DFT results

DFT (r2SCAN) run on Pd4Pt2Au in C2/m, No. 12 finished: net moment = 0.18 μB/atom
r²SCAN+rVV10 run on Tl3BSe3 in P21/m, No. 11 finished: elastic constant (C44) = 6.9 GPa, elastic constant (C55) = 6.2 GPa, elastic constant (C66) = 9.0 GPa, elastic constant (C15) = 0.6 GPa, elastic constant (C25) = 2.0 GPa, elastic constant (C35) = -2.1 GPa